Calculated properties

## Mg$_{2}$(PO$_{4}$)Cl [Pna2$_{1}$]
r²SCAN results
V$_{zz}$(P): 1.14 ×10²¹ V/m²
asymmetry parameter of the electric field gradient at P: 0.41
V$_{zz}$(Cl): -6.77 ×10²¹ V/m²
asymmetry parameter of the electric field gradient at Cl: 0.30
size of the Cl NMR quadrupolar coupling C$_{Q}$: 13.4 MHz
highest Cl NQR frequency: 6.78 MHz

## TlFeC3O4N [P213]
r²SCAN results
V$_{zz}$(Tl): 6.85 ×10²¹ V/m²
asymmetry parameter of the electric field gradient at Tl: 0.00
V$_{zz}$(Fe): 1.31 ×10²¹ V/m²
asymmetry parameter of the electric field gradient at Fe: 0.00
V$_{zz}$(C): -6.38 ×10²¹ V/m²
asymmetry parameter of the electric field gradient at C: 0.06

## CuHgF$_{4}$ [I4/mcm]
r2SCAN+U results
V$_{zz}$(Cu): -16.7 ×10²¹ V/m²
asymmetry parameter of the electric field gradient at Cu: 0.06
size of the Cu NMR quadrupolar coupling C$_{Q}$: 88.8 MHz
highest Cu NQR frequency: 44.4 MHz
V$_{zz}$(F): -7.95 ×10²¹ V/m²
asymmetry parameter of the electric field gradient at F: 0.88

## LiMnF$_{4}$·H$_{2}$O [Pnma]
r2SCAN+U results
V$_{zz}$(Li): -0.087 ×10²¹ V/m²
asymmetry parameter of the electric field gradient at Li: 0.12
size of the Li NMR quadrupolar coupling C$_{Q}$: 0.084 MHz
highest Li NQR frequency: 0.042 MHz
V$_{zz}$(Mn): -3.38 ×10²¹ V/m²
asymmetry parameter of the electric field gradient at Mn: 0.21

## Sr$_{4}$CaYCu$_{4}$Co$_{2}$O$_{14}$ [C2/m]
r2SCAN+U results
V$_{zz}$(Ca): -0.71 ×10²¹ V/m²
asymmetry parameter of the electric field gradient at Ca: 0.32
size of the Ca NMR quadrupolar coupling C$_{Q}$: 0.700 MHz
highest Ca NQR frequency: 0.148 MHz
V$_{zz}$(Y): -4.42 ×10²¹ V/m²
asymmetry parameter of the electric field gradient at Y: 0.02

## Rh$_{4}$AgZnGa$_{2}$ [P4/mmm]
r²SCAN results
V$_{zz}$(Rh): -1.74 ×10²¹ V/m²
asymmetry parameter of the electric field gradient at Rh: 0.64
V$_{zz}$(Zn): -0.06 ×10²¹ V/m²
asymmetry parameter of the electric field gradient at Zn: 0.00
size of the Zn NMR quadrupolar coupling C$_{Q}$: 0.163 MHz
highest Zn NQR frequency: 0.049 MHz

## Ca$_{3}$Y$_{2}$UN$_{6}$ [C2/m]
r²SCAN results
V$_{zz}$(Y): 5.18 ×10²¹ V/m²
asymmetry parameter of the electric field gradient at Y: 0.05
V$_{zz}$(U): 14.8 ×10²¹ V/m²
asymmetry parameter of the electric field gradient at U: 0.11

## Ge$_{2}$SbSe$_{3}$ [P2$_{1}$/m]
r2SCAN+rVV10 results
V$_{zz}$(Sb): -34.9 ×10²¹ V/m²
asymmetry parameter of the electric field gradient at Sb: 0.26
size of the Sb NMR quadrupolar coupling C$_{Q}$: 458 MHz
highest Sb NQR frequency: 136 MHz

## ScHfPd$_{4}$ [C2/m]
r²SCAN results
V$_{zz}$(Sc): 0.63 ×10²¹ V/m²
asymmetry parameter of the electric field gradient at Sc: 0.42
size of the Sc NMR quadrupolar coupling C$_{Q}$: 3.34 MHz
highest Sc NQR frequency: 0.702 MHz
V$_{zz}$(Hf): -6.09 ×10²¹ V/m²
asymmetry parameter of the electric field gradient at Hf: 0.24

## YCo$_{6}$Si$_{4}$ [P$\bar{6}$m2]
r²SCAN results
V$_{zz}$(Y): -4.86 ×10²¹ V/m²
asymmetry parameter of the electric field gradient at Y: 0.02

## Zr2Co3Si4 [Cmce]
r²SCAN results
V$_{zz}$(Zr): -6.57 ×10²¹ V/m²
asymmetry parameter of the electric field gradient at Zr: 0.90
size of the Zr NMR quadrupolar coupling C$_{Q}$: 27.9 MHz
highest Zr NQR frequency: 7.51 MHz

## Sr$_{4}$MnF$_{10}$ [I4/m]
r2SCAN+U results
V$_{zz}$(Sr): 1.62 ×10²¹ V/m²
asymmetry parameter of the electric field gradient at Sr: 0.75
size of the Sr NMR quadrupolar coupling C$_{Q}$: 12.0 MHz
highest Sr NQR frequency: 1.90 MHz
V$_{zz}$(Mn): 0.033 ×10²¹ V/m²
asymmetry parameter of the electric field gradient at Mn: 0.00

## BaCaCuGe$_{3}$ [Fmmm]
r²SCAN results
V$_{zz}$(Ba): 2.77 ×10²¹ V/m²
asymmetry parameter of the electric field gradient at Ba: 0.24
size of the Ba NMR quadrupolar coupling C$_{Q}$: 15.8 MHz
highest Ba NQR frequency: 7.98 MHz
V$_{zz}$(Ca): 0.26 ×10²¹ V/m²
asymmetry parameter of the electric field gradient at Ca: 0.39

## Cs$_{2}$VAt$_{5}$ [Fmm2]
r2SCAN+rVV10 results
V$_{zz}$(Cs): 2.51 ×10²¹ V/m²
asymmetry parameter of the electric field gradient at Cs: 0.45
size of the Cs NMR quadrupolar coupling C$_{Q}$: 0.208 MHz
highest Cs NQR frequency: 0.044 MHz
V$_{zz}$(V): -9.65 ×10²¹ V/m²
asymmetry parameter of the electric field gradient at V: 0.62

## Sr2Zn2SnSi [P-6m2]
r²SCAN results
V$_{zz}$(Sr): -0.58 ×10²¹ V/m²
asymmetry parameter of the electric field gradient at Sr: 0.00
size of the Sr NMR quadrupolar coupling C$_{Q}$: 4.31 MHz
highest Sr NQR frequency: 0.718 MHz
V$_{zz}$(Si): -1.80 ×10²¹ V/m²
asymmetry parameter of the electric field gradient at Si: 0.00

## LaCu2InSi [P4/nmm]
r²SCAN results
V$_{zz}$(La): 7.32 ×10²¹ V/m²
asymmetry parameter of the electric field gradient at La: 0.00
size of the La NMR quadrupolar coupling C$_{Q}$: 36.5 MHz
highest La NQR frequency: 7.82 MHz
V$_{zz}$(In): -8.73 ×10²¹ V/m²
asymmetry parameter of the electric field gradient at In: 0.00